{"formula": "popovite (Cu5O10As2)", "case": "(110)-oriented surface", "xc": "DFT-r2SCAN", "surface energy γ [J/m²]": 0.46}
{"formula": "Th3As2N2", "sg": "C2/m", "xc": "DFT-r2SCAN", "E_form [eV per atom]": -1.80}
{"formula": "wurtzite AlN", "sg": "P6_3mc, #186", "xc": "HSE06, on r2SCAN+rVV10's cells", "HSE06 band gap change under 1% in-plane tensile strain [meV]": -219.7}
{"formula": "Al9Si2O19B", "sg": "Cm, #8", "xc": "DFT-r2SCAN", "incompressibility [GPa]": 173}
{"formula": "SrAs2O6", "sg": "P-31m, #162", "xc": "DFT-HSE06", "theoretical minimum direct band gap [eV]": 5.87}
{"formula": "Ag2PtMg3", "sg": "P-3m1, #164", "xc": "DFT-r2SCAN", "remark": "the crystal is unstable", "reaction energy ΔEr for decomposition yielding solid Mg [eV per Mg atom]": 0.33}
{"formula": "LaPdP", "sg": "P63/mmc", "xc": "DFT-r2SCAN", "average volume per atom [Å3/atom]": 21.1}
{"formula": "rock salt PbTe", "xc": "r2SCAN+rVV10", "net spin moment [μB/atom]": 0.00}
{"formula": "Na2LiAlF6", "sg": "P21/c", "xc": "DFT-r2SCAN", "mass density [g/cc]": 3.11, "energy above the convex hull of competing phases [meV atom⁻¹]": 0, "cohesive energy Ec [eV per atom]": 4.70}
{"formula": "Ir4Fe3", "sg": "C2/m, #12", "xc": "DFT-r2SCAN", "energy lowering from the most stable collinear to a spiral spin structure [meV per magnetic atom]": 0.0, "spin-spiral rotation angle per unit length [° per nm]": 0, "angular deviation δθ from collinearity for the nearest twisted spin pair in the magnetic spiral [°]": 0.00}
{"formula": "InNaSe2", "sg": "R-3m, #166", "xc": "the RPA on a second structure type (on r2SCAN's orbitals)", "RPA relative energy of the chalcopyrite phase [meV atom⁻¹]": 24, "absolute RPA energy difference relative to the chalcopyrite structure [meV atom⁻¹]": 24}
{"formula": "Ti3C2S", "sg": "P63/mmc", "xc": "DFT-r2SCAN", "average volume per atom [Å3/atom]": 11.7}
{"formula": "TiMg4N4", "sg": "P-1, #2", "xc": "G0W0 with the Bethe-Salpeter equation (from r2SCAN)", "remark": "estimated for the indirect exciton, with the direct one at 2.96 eV", "theoretical optical energy gap from BSE on top of G0W0 [eV]": 2.81}
{"formula": "ScMoSi", "sg": "Pnma", "case": "(101) surface", "xc": "DFT-r2SCAN", "work function Φ [eV]": 3.64}
{"formula": "Bi2Sr5Te2S6", "sg": "P-3m1, #164", "xc": "r2SCAN+rVV10", "incompressibility [GPa]": 41}
{"formula": "AgZr2Mg", "sg": "P4mm, #99", "xc": "the RPA on a reaction (on r2SCAN's orbitals, with some energies from r2SCAN)", "remark": "with the correction of another form of a product", "−ΔE_RPA for H2 uptake [eV per molecule]": 1.75}